First-principles data

amorphous InGaZnO4 (cooled at 3 K/ps), O atom (bonded to 1 In and 2 Ga; 3.97 Å from the defect) at an O vacancy (charge +2; the missing O was bonded to 1 Ga and 2 Zn; nearest metals Zn at 2.1 Å, Ga at 2.1 Å, Zn at 2.9 Å, In at 2.9 Å and Ga at 3.1 Å) by LAK on r²SCAN geometries (remark: such values missed their lab check; a learned potential made the glass; includes a lasting rearrangement of the glass) => ¹⁷O quadrupolar coupling constant C_Q 5.18 MHz
amorphous In-Ga oxide (In:Ga = 1:5), O atom (bonded to 1 In and 2 Ga at 1.81 to 2.12 Å), defect-free, quenched sample 4 by r²SCAN with semicore states (remark: such values missed their lab check; a learned potential made the glass) => ¹⁷O quadrupolar coupling constant C_Q 5.81 MHz
a-InGaZnO (In:Ga:Zn = 3:2:1), O atom (bonded to 2 In and 2 Ga; 3.66 Å from the defect) at an O vacancy holding one H (charge +1; as H on metal; the missing O was bonded to 1 In, 1 Ga and 1 Zn; nearest metals Ga at 1.8 Å, In at 2.1 Å, Zn at 2.3 Å, Ga at 3.1 Å and In at 3.7 Å) by HSE06 on r²SCAN geometries (remark: such values missed their lab check; a learned potential made the glass) => ¹⁷O quadrupolar coupling constant C_Q 2.91 MHz
a-InGaO (In:Ga = 2:1), O atom (bonded to 2 In and 1 Ga; to 3 In and 1 Ga without the defect; 2.72 Å from the defect) at an O vacancy (charge +2; the missing O was bonded to 4 In; nearest metals In at 2.2 Å, In at 2.4 Å, In at 2.6 Å, In at 2.7 Å and In at 3.5 Å) by r2SCAN meta-GGA (remark: such values missed their lab check; a learned potential made the glass) => ¹⁷O quadrupolar coupling constant C_Q -3.62 MHz, quadrupolar asymmetry parameter η_Q 0.87
a-GaZnO (Ga:Zn = 1:5), O atom (bonded to 1 Ga and 3 Zn; 2.84 Å from the defect) at an O vacancy (charge 0; the missing O was bonded to 1 Ga and 2 Zn; nearest metals Ga at 1.5 Å, Zn at 1.5 Å, Zn at 1.8 Å, Ga at 3.1 Å and Zn at 3.2 Å) by LAK on r²SCAN geometries (remark: such values missed their lab check; a learned potential made the glass) => ¹⁷O quadrupolar coupling constant C_Q -3.22 MHz
a-GaZnO (Ga:Zn = 1:1), O atom (bonded to 1 Ga and 3 Zn; 2.78 Å from the defect) at an O vacancy (charge +2; the missing O was bonded to 2 Ga and 2 Zn; nearest metals Ga at 1.9 Å, Zn at 2.2 Å, Zn at 2.3 Å, Ga at 3.3 Å and Zn at 3.6 Å) by r2SCAN meta-GGA (remark: such values missed their lab check; a learned potential made the glass; includes a lasting rearrangement of the glass) => ¹⁷O quadrupolar coupling constant C_Q -4.58 MHz, quadrupolar asymmetry parameter η_Q 0.85
a-InGaZnO (In:Ga:Zn = 2:1:1), O atom (bonded to 2 In and 1 Ga; to 3 In and 1 Ga without the defect; 3.10 Å from the defect) at interstitial H (charge -1; as H on metal; nearest metals In at 1.8 Å, In at 2.1 Å, In at 2.8 Å, Ga at 3.1 Å and In at 3.2 Å) by HSE06 on r²SCAN geometries (remark: such values missed their lab check; a learned potential made the glass; usually not the lowest form at this charge) => ¹⁷O quadrupolar coupling constant C_Q -4.42 MHz
a-InGaZnO (In:Ga:Zn = 1:3:6), O atom (bonded to 4 Zn at 1.95 to 2.12 Å), pristine, quenched model 7 by LAK on r²SCAN geometries (remark: such values missed their lab check; a learned potential made the glass) => ¹⁷O quadrupolar coupling constant C_Q 4.16 MHz
amorphous In-Ga oxide (In:Ga = 1:2), O atom (bonded to 2 In and 1 Ga; 2.78 Å from the defect) at an O vacancy holding one H (charge -1; as H on metal; the missing O was bonded to 2 In and 1 Ga; nearest metals In at 1.6 Å, Ga at 1.8 Å, In at 2.5 Å, Ga at 3.1 Å and Ga at 3.3 Å) by LAK on r²SCAN geometries (remark: such values missed their lab check; a learned potential made the glass; metals trap two of the electrons, and in HSE06 such forms are almost never as stable as charge +1) => ¹⁷O quadrupolar coupling constant C_Q 4.16 MHz
a-GaZnO (Ga:Zn = 5:1), O atom (bonded to 2 Ga and 1 Zn; 2.41 Å from the defect) at an O vacancy (charge 0; the missing O was bonded to 2 Ga and 1 Zn; nearest metals Ga at 1.4 Å, Ga at 1.6 Å, Zn at 2.3 Å, Ga at 2.8 Å and Ga at 3.2 Å) by LAK on r²SCAN geometries (remark: such values missed their lab check; a learned potential made the glass) => ¹⁷O quadrupolar coupling constant C_Q 5.62 MHz
a-InGaZnO (In:Ga:Zn = 10:1:1), O atom (bonded to 2 In, 1 Ga and 1 Zn at 1.91 to 2.40 Å), pristine, quenched model 7 by r²SCAN with semicore states (remark: such values missed their lab check; a learned potential made the glass) => ¹⁷O quadrupolar coupling constant C_Q -2.43 MHz
a-GaZnO (Ga:Zn = 1:2), O atom (bonded to 1 Ga and 3 Zn at 1.85 to 2.07 Å), pristine, quenched model 4 by LAK on r²SCAN geometries (remark: such values missed their lab check; a learned potential made the glass) => ¹⁷O quadrupolar coupling constant C_Q 2.43 MHz
a-InGaZnO (In:Ga:Zn = 2:3:1), O atom (bonded to 1 In and 2 Ga; 3.70 Å from the defect) at an O vacancy (charge 0; the missing O was bonded to 2 In and 1 Ga; nearest metals Ga at 1.5 Å, In at 2.4 Å, In at 2.5 Å, Zn at 2.9 Å and Ga at 2.9 Å) by HSE06 on r²SCAN geometries (remark: such values missed their lab check; a learned potential made the glass) => ¹⁷O quadrupolar coupling constant C_Q 5.07 MHz
a-InGaZnO (In:Ga:Zn = 3:1:1), O atom (bonded to 3 In and 1 Ga; 2.59 Å from the defect) at an O vacancy with one H 2.8 Å away (charge -1; as H on metal; the missing O was bonded to 3 In and 1 Ga; the metals nearest to the vacant site are Ga at 1.4 Å, In at 2.0 Å, In at 2.5 Å, In at 3.6 Å and Ga at 3.9 Å) by LAK on r²SCAN geometries (remark: such values missed their lab check; a learned potential made the glass; metals trap two of the electrons, and in HSE06 such forms are almost never as stable as charge +1) => ¹⁷O quadrupolar coupling constant C_Q 2.64 MHz
a-GaZnO (Ga:Zn = 2:1), O atom (bonded to 3 Ga; 2.90 Å from the defect) at interstitial H (charge -1; as H on metal; nearest metals Ga at 1.5 Å, Ga at 2.5 Å, Ga at 2.8 Å, Ga at 3.0 Å and Ga at 3.1 Å) by HSE06 on r²SCAN geometries (remark: such values missed their lab check; a learned potential made the glass; usually not the lowest form at this charge) => ¹⁷O quadrupolar coupling constant C_Q 5.63 MHz
a-InGaZnO (In:Ga:Zn = 2:1:2), O atom (bonded to 2 In, 1 Ga and 1 Zn; 3.43 Å from the defect) at interstitial H (charge +1; as a hydroxyl; nearest metals Ga at 2.5 Å, Ga at 2.5 Å, Zn at 2.6 Å, In at 2.7 Å and In at 2.7 Å) by r2SCAN meta-GGA (remark: such values missed their lab check; a learned potential made the glass; includes a lasting rearrangement of the glass) => ¹⁷O quadrupolar coupling constant C_Q -1.91 MHz, quadrupolar asymmetry parameter η_Q 0.79